First-principles data

The Ga_Si defect in Ni6SiS2 in I4mm (1/4 substitution) was studied in PET-OMat-S (machine-learned potential), where its substitution energy E_sub equals 0.47 eV. Cd4SnSe5 in I4/mmm was studied in hybrid DFT (HSE06), where its calculated band gap Eg equals 0.00 eV. A nanosheet of Hf3ZrS2Se6 in Pm (2 monolayers) was studied in HSE06+D3, where its cleavage energy equals 0.25 J/m2. ScRh3B4 in P6_3/m was studied in r2SCAN+SOC, where its DOS near EF (about ±0.4 eV) equals 0.172 states/eV per atom. a HfZrB4(11-20) slab in P6/mmm (7.9 Å thick film) was studied in WC (remark: doubtful: it includes the strain energy of another functional's geometry), where its γ_surf equals 3.83 J/m2. Within DFT (PBEsol), Co substituting for Pd (next to 2 Al, 7 Pd and 4 Sc) in Sc2Pd5Al in Pbam (1 in 20) is found to have a DOS near EF (about ±0.4 eV) of 0.510 states/eV per atom. Within GAM, 2H-barium nickel trioxide is found to have a calculated width of the largest electronic gap close to EF of 0.940 eV and a calculated energy separation between the highest filled and lowest empty states of 0.940 eV. KMg3ZnBi3 in R3m was studied in PET-OMat-S (machine-learned potential) (remark: doubtful: the cell and its end members may not have kept one structure), where its excess enthalpy over a mechanical mixture of R-3m KMg4Bi3 and R-3m KZn4Bi3 equals 3.403 meV per atom. The neutral P_Ga defect (site 5 of 6) in Ga2PSb in P1 (calculated in a cell of 24 atoms) was studied in DFT (r2SCAN), where its average outward relaxation of the first-neighbor shell around the defect equals 0.016 Å and its largest displacement magnitude among host-lattice atoms equals 0.111 Å. In substituting for Ga (8-fold site) in SrLaGa2 in P-1 (1 in 16) was studied in DFT (PBEsol), where its substitution energy E_sub equals 0.17 eV. RbVOI4 in C2/m was studied in rev-vdW-DF2, where its DOS near EF (about ±0.4 eV) equals 0.479 states/eV per atom, its spin polarization near the Fermi level equals 37.82 % and its largest local magnetic moment (spin contribution) equals 0.787 Bohr magnetons. The Te_Cl defect in PdSe6Cl2 in P2_1/c (12.5% Te-doped) was studied in rVV10, where its total spin moment per cell equals 1 Bohr magnetons and its largest local magnetic moment (spin contribution) equals 0.252 Bohr magnetons. Within DFT (r2SCAN), the Si_Ga defect (site 1 of 3) in In3Ga3P5As in Pm (1/6 substitution) (remark: doubtful) is found to have a substitution energy E_sub of 1.55 eV. The Al_Ga defect in Y5Ru2Ga in Fmmm (1/4 substitution) was studied in r2SCAN+rVV10, where its DOS near EF (about ±0.4 eV) equals 0.717 states/eV per atom. a SrZn2AlSi(100) slab in I4mm (8.5 Å thick film) was studied in HSE12s, where its DOS near EF (about ±0.2 eV) equals 0.358 states/eV per atom. Within rSCAN, SnGeCSi5 in P222 (remark: doubtful: it includes the strain energy of another functional's geometry) is found to have a formation energy per atom of 0.33 eV atom⁻¹.